First-principles data

* Ga5AlSb6 (Pm, #6), V_Sb[0] (site 6 of 6), 24-atom simulation cell, with respect to the elemental phases: PBEsol defect formation enthalpy ΔHf 2.71 eV
* Ni2Mo3O8 (P6_3mc, #186), Fe_Ni (4-fold site), sublattice concentration 1/4: AM05 (remark: doubtful: it includes the strain energy of another functional's geometry) energy of substitution -1.02 eV
* ZrI2Br (Amm2, #38): HSE06+D3 V/N 38.9 Å^3/atom
* Sc2Hf3NbN6 (C2/m, #12), P_N (site 1 of 2), sublattice concentration 1/18: r2SCAN (remark: doubtful) energy of substitution 3.55 eV
* Na2SnBr4 (Cmmm, #65), V_Br[0] (4-fold site), 28-atom simulation cell, with respect to the elemental phases: SevenNet-l3i5 (machine-learned potential) defect formation enthalpy ΔHf 1.92 eV
* Ge4S2SeTe (R3m, #160), (11-20) face, 9.8 Å slab: r2SCAN E_surf 0.23 J m-2
* K2LiSb (Cmcm), neutral Li interstitial, 32-atom cell: MS-PBEl (remark: doubtful: the moment doesn't fit the electron count, so bands are partly filled on this k-mesh) total magnetization of the cell 0.750 μB, largest single-site spin moment (m_max) 0.020 μB
* CaHfN2 (R-3m, #166): r2SCAN calculated minimum direct band gap 1.659 eV